crystal, theory, remark, result
a single Ag adatom on bare wurtzite ZnO(10-10), transition-state theory on PBEsol with r2SCAN+rVV10's prefactor, "the same calculation in r2SCAN+rVV10 missed its lab check on barriers; only a scale, as the barrier is under 3 kT", per-path rate constant for hopping in the lowest-barrier direction at 25 °C 1.5e+11 s⁻¹; per-path rate constant for hopping in the lowest-barrier direction at 100 °C 2.2e+11 s⁻¹; per-path rate constant for hopping in the lowest-barrier direction at 250 °C 3.4e+11 s⁻¹; per-path rate constant for hopping in the lowest-barrier direction at 400 °C 4.4e+11 s⁻¹
isolated Ti adatom on Ni(111) under 1.5% biaxial tensile strain, transition-state theory on r2SCAN+rVV10 with RPBE's prefactor, "not checked against measurements; only a scale, as the barrier is under 3 kT", per-path rate constant for hopping in the lowest-barrier direction at 250 °C 1.5e+11 s⁻¹; per-path rate constant for hopping in the lowest-barrier direction at 400 °C 2.9e+11 s⁻¹
individual P atom on the (111) surface of Pt, transition-state theory on RPBE with r2SCAN+rVV10's prefactor, the same calculation in r2SCAN+rVV10 missed its lab check on barriers, per-path rate constant for hopping in the lowest-barrier direction at 25 °C 12000 s⁻¹; per-path rate constant for hopping in the lowest-barrier direction at 100 °C 670000 s⁻¹; per-path rate constant for hopping in the lowest-barrier direction at 250 °C 6.7e+07 s⁻¹; per-path rate constant for hopping in the lowest-barrier direction at 400 °C 8.7e+08 s⁻¹
individual Sn atom on the (100) surface of W, transition-state theory on r2SCAN+rVV10, this method missed its lab check on barriers; the slab's magnetism may be an artefact, per-path rate constant for hopping in the lowest-barrier direction at 25 °C 1.5e-09 s⁻¹; per-path rate constant for hopping in the lowest-barrier direction at 100 °C 3.1e-05 s⁻¹; per-path rate constant for hopping in the lowest-barrier direction at 250 °C 2.6 s⁻¹; per-path rate constant for hopping in the lowest-barrier direction at 400 °C 1400 s⁻¹
a single F adatom on Ag(100), transition-state theory on r2SCAN+rVV10, this method missed its lab check on barriers, per-path rate constant for hopping in the lowest-barrier direction at 25 °C 8.1e+08 s⁻¹; per-path rate constant for hopping in the lowest-barrier direction at 100 °C 3.8e+09 s⁻¹; per-path rate constant for hopping in the lowest-barrier direction at 250 °C 2.2e+10 s⁻¹; per-path rate constant for hopping in the lowest-barrier direction at 400 °C 5.9e+10 s⁻¹
single Al adatom on Cu(100) with both in-plane lattice constants reduced by 3%, transition-state theory on PBEsol with r2SCAN+rVV10's prefactor, not checked against measurements, per-path rate constant for hopping in the lowest-barrier direction at 25 °C 15000 s⁻¹; per-path rate constant for hopping in the lowest-barrier direction at 100 °C 810000 s⁻¹; per-path rate constant for hopping in the lowest-barrier direction at 250 °C 7.7e+07 s⁻¹; per-path rate constant for hopping in the lowest-barrier direction at 400 °C 9.6e+08 s⁻¹
single Si adatom on clean ZrN(100), transition-state theory on rev-vdW-DF2 with r2SCAN+rVV10's prefactor, the same calculation in r2SCAN+rVV10 missed its lab check on barriers; the program warned about an electronic state, per-path rate constant for hopping in the lowest-barrier direction at 25 °C 2.5e-18 s⁻¹; per-path rate constant for hopping in the lowest-barrier direction at 100 °C 3.3e-12 s⁻¹; per-path rate constant for hopping in the lowest-barrier direction at 250 °C 3.2e-05 s⁻¹; per-path rate constant for hopping in the lowest-barrier direction at 400 °C 0.24 s⁻¹
single Mn adatom on graphene under 1.5% of biaxial tension, transition-state theory on rev-vdW-DF2 with r2SCAN+rVV10's prefactor, "the same calculation in r2SCAN+rVV10 missed its lab check on barriers; only a scale, as the barrier is under 3 kT", per-path rate constant for hopping in the lowest-barrier direction at 25 °C 4.5e+11 s⁻¹; per-path rate constant for hopping in the lowest-barrier direction at 100 °C 6.8e+11 s⁻¹; per-path rate constant for hopping in the lowest-barrier direction at 250 °C 1.1e+12 s⁻¹; per-path rate constant for hopping in the lowest-barrier direction at 400 °C 1.4e+12 s⁻¹
single Co adatom on Al(111) with both in-plane lattice constants reduced by 1.5%, transition-state theory on RPBE with r2SCAN+rVV10's prefactor, "not checked against measurements; the adatom is metastable, as it's lower once it enters or rearranges the surface; functionals disagree on its spin; only a scale, as the barrier is under 3 kT", per-path rate constant for hopping in the lowest-barrier direction at 25 °C 5e+11 s⁻¹; per-path rate constant for hopping in the lowest-barrier direction at 100 °C 7.5e+11 s⁻¹; per-path rate constant for hopping in the lowest-barrier direction at 250 °C 1.2e+12 s⁻¹; per-path rate constant for hopping in the lowest-barrier direction at 400 °C 1.5e+12 s⁻¹
a single O adatom on bare TiC(100), transition-state theory on RPBE with r2SCAN+rVV10's prefactor, the same calculation in r2SCAN+rVV10 missed its lab check on barriers, per-path rate constant for hopping in the lowest-barrier direction at 25 °C 8.5e-11 s⁻¹; per-path rate constant for hopping in the lowest-barrier direction at 100 °C 3.6e-06 s⁻¹; per-path rate constant for hopping in the lowest-barrier direction at 250 °C 0.68 s⁻¹; per-path rate constant for hopping in the lowest-barrier direction at 400 °C 580 s⁻¹
a single Ta adatom on Rh(111) under 1.5% of biaxial tension, transition-state theory on r2SCAN+rVV10 with PBEsol's prefactor, not checked against measurements; the slab's magnetism may be an artefact, per-path rate constant for hopping in the lowest-barrier direction at 25 °C 160000 s⁻¹; per-path rate constant for hopping in the lowest-barrier direction at 100 °C 4.5e+06 s⁻¹; per-path rate constant for hopping in the lowest-barrier direction at 250 °C 1.9e+08 s⁻¹; per-path rate constant for hopping in the lowest-barrier direction at 400 °C 1.6e+09 s⁻¹
individual Cl atom on the (0001) surface of Os, transition-state theory on RPBE with r2SCAN+rVV10's prefactor, "the same calculation in r2SCAN+rVV10 missed its lab check on barriers; only a scale, as the barrier is under 3 kT", per-path rate constant for hopping in the lowest-barrier direction at 400 °C 2.7e+11 s⁻¹